Computed values

AlZnCa(100) surface (space group Imm2), thickness t = 4.5 Å by r²SCAN → surface energy 1.0 J/m2
Al₃Pt₂Rh(110) surface (space group P4/mmm), thickness t = 10.3 Å by r²SCAN+SOC → surface energy 1.5 J/m2
SnPbPo₂(112̄0) surface (space group R3̄m), thickness t = 9.2 Å by PET-MAD-S 1.6 (machine-learned potential) → surface energy 0.2 J/m2
Al₃Y₂Si₂(100) surface (space group C2/m), thickness t = 19.8 Å by HSE (remark: doubtful: it includes the strain energy of another functional's geometry) → surface energy 1.3 J/m2
Ga₄Ca(010) surface (space group C2/m), thickness t = 9.1 Å by PET-OMat-S (machine-learned potential) (remark: doubtful) → surface energy 0.8 J/m2
GaIrGe₂(110) surface (space group Cmcm), thickness t = 10.7 Å by HSE (remark: doubtful: it includes the strain energy of another functional's geometry) → surface energy 1.3 J/m2
Al₃CuCa₂(101̄0) surface (space group P6₃/mmc), thickness t = 9.7 Å by r²SCAN → surface energy 0.9 J/m2
InZnAg₂(100) surface (space group I4/mmm), thickness t = 4.1 Å by GGA-PBEsol → surface energy 0.9 J/m2
AlInAu₃(010) surface (space group P2₁/m), thickness t = 8.5 Å by DFT-LDA (remark: doubtful: it includes the strain energy of another functional's geometry) → surface energy 1.2 J/m2
AlCd₂AgO₄(100) surface (space group I4̄2m), thickness t = 5.1 Å by DFT-LDA (remark: doubtful: it includes the strain energy of another functional's geometry) → surface energy 1.4 J/m2
sodium diselenide (NaSe) (space group P6₃/mmc), (112̄0) face, thickness t = 7.0 Å by PET-OMAD-S (machine-learned potential) → surface energy 0.4 J/m2
ordered K₀.₈Na₀.₂At(112̄0) surface (space group R3̄m), thickness t = 7.5 Å by HSEsol (remark: doubtful: it includes the strain energy of another functional's geometry) → surface energy 0.2 J/m2
BiInAu(112̄0) surface (space group P6₃mc), thickness t = 4.5 Å by r²SCAN → surface energy 0.5 J/m2
silver aluminum selenide (AgAlSe₂) (space group P3m1), (112̄0) face, thickness t = 5.6 Å by GGA-PBEsol → surface energy 0.4 J/m2
rock-salt GaTe (space group Fm-3m), (001) surface, 11.6 Å film by PET-MAD-S 1.6 (machine-learned potential) → surface energy 0.2 J/m2
MoTiHf₂Si₂(010) surface (space group P2₁/m), thickness t = 10.5 Å by HSE (remark: doubtful: it includes the strain energy of another functional's geometry) → surface energy 2.6 J/m2
V₂Hf₂C₃(001) surface (space group C2/m), thickness t = 14.9 Å by SevenNet-l3i5 (machine-learned potential) → surface energy 2.2 J/m2
PdRa₂O₃(001) surface (space group Immm), thickness t = 6.7 Å by PET-MAD-S 1.6 (machine-learned potential) → surface energy 0.4 J/m2
Sc₂YN₃(100) surface (space group P4/nmm), thickness t = 4.9 Å by r²SCAN → surface energy 2.9 J/m2
HgZnO2 (space group R-3m), (10-10) surface, 5.5 Å film by GGA-PBEsol → surface energy 0.6 J/m2
Ga₂HgPo₄(101) surface (space group I4̄2m), thickness t = 11.0 Å by r²SCAN → surface energy 0.3 J/m2
WV₃(110) surface (space group Fm3̄m), thickness t = 4.3 Å by LDA+SOC → surface energy 3.1 J/m2
AlAu₃Mn₂(110) surface (space group P4mm), thickness t = 4.8 Å by GGA-PBEsol → surface energy 1.0 J/m2
Ru3PtNi2 (space group Pmma), (100) surface, 7.4 Å film by r²SCAN → surface energy 2.6 J/m2